Calculated properties

With optB88-vdW//rev-vdW-DF2, we obtain for β-SiB₃ (remark: not checked against measurements) a formation energy of -0.04 eV/atom. Calculations on perovskite BaSnO3 ((001) film at 0% biaxial strain, space group I4/mcm, pseudocubic axes a ≤ b, single domain at 0 K and fixed strain) with DFT (PBEsol) (remark: not checked against measurements; its symmetry isn't settled; the gap is narrow, which makes responses unsure) yield a permittivity between fields of ±1 MV/cm (normal to the film) of 21.6, a polarization induced by 1 MV/cm (normal to the film) of 1.83 μC/cm² and an energy density stored at 1 MV/cm (normal to the film) of 0.91 J/cm³. Calculations on Co at the Σ3 (112)[1-10] symmetric tilt grain boundary in fcc Cu (substituting for Cu on the boundary plane, one solute atom per 0.63 nm²) with DFT (r2SCAN) (remark: this method missed its lab check) yield a segregation energy from a substitutional site in bulk Cu (negative if bound) of 0.04 eV. Calculations on outward diffusion of H at the Si-terminated C54-TiSi2(111) surface (axes a < b < c, 1.5 H atoms/nm², from its most stable site up to 2.15 Å deep to that on the surface) with BEEF-vdW on rescaled rev-vdW-DF2 geometries (remark: not checked against measurements; the clean surface is partly reconstructed) yield an overall barrier (without zero-point energy) of 0.01 eV.